First-principles data

[r2SCAN meta-GGA] Ru2TiSi (P4/mmm): resistivity–mean free path product along the worst axis = 128 ×10⁻¹⁶ Ω m²